Computed values

We ran HLE16 on the (010) monoclinic Cr₂MnAg₂S₆ surface in C2/m (10.2 Å film) and found that its ionization potential is 6.55 eV.
We ran HSE06 on the (100) tetragonal InSc₂N₃ surface in P4/nmm (6.4 Å film) and found that its ionization potential is 4.01 eV.
When a (110) slab of Au₄Si (about 8 Å thick, with Cu for the outermost Au) is calculated with optB88-vdW, the ionization potential is 5.16 eV.
We ran rVV10 on a two-dimensional (2D) nanosheet of monoclinic GeAsSe in C2/m (3 layers) and found that its ionization potential is 4.85 eV.
We ran r2SCAN+rVV10 on the (010) surface of Ba2BiNbO6 in C2/m (9.0 Å film) and found that its ionization potential is 4.35 eV.
We ran sX-LDA on the (112̄0) rhombohedral LiN₃ surface in R3̄m (6.5 Å film) and found that its ionization potential is 6.92 eV.
We ran HSE06 on the (010) orthorhombic ScY₂N₃ surface in Immm (4.8 Å film) and found that its ionization potential is 3.46 eV.
When the (110) monoclinic Pb₂HgBr₄ surface in C2/m (8.4 Å film) is calculated with r2SCAN, the ionization potential is 6.23 eV.
When the (110) surface of BaCrO4 in I41/amd (5.6 Å film) is calculated with HSE12, the ionization potential is 8.16 eV.
When the (010) monoclinic Ge₃Se₂Te surface in P2₁/m (4.0 Å film) is calculated with LDA, the ionization potential is 5.19 eV.
We ran HISS on a Cl-on-I substitution (Cl_I) (site 1 of 2) in a sheet of ZrI₂ (1 in 24) (remark: doubtful: the step to a band edge, which was taken from another method's bands, may not hold here) and found that its ionization potential is 4.51 eV.
When the (11-20) surface of Na2ZrTeO6 in R-3 (11.1 Å film) is calculated with r2SCAN, the ionization potential is 6.81 eV.